Simulation summary

formula & space group & theory & bulk modulus [GPa] \\
\hline
Ti₄NiPt₃Ge₄ & P4̄3m & DFT (PBEsol) & 165 \\
Pb₂CdSnTe₄ & R3̄m & PET-OMat-S (machine-learned potential) & 39 \\
Hg₄SSe₂Te & P4̄m2 & DFT (PBEsol) & 51 \\
Ta₄AuC₂As & P6̄m2 & PET-OMat-S (machine-learned potential) & 206 \\
La₂PtSe & R3̄m & MACE-MPA-0 (machine-learned potential) & 61 \\
PtSi & P4/nmm & r2SCAN meta-GGA & 195 \\
BTaO₄ & F4̄3m & HSEsol & 149 \\
VMo2 & I4/mmm & PET-OMAD-S (machine-learned potential) & 232 \\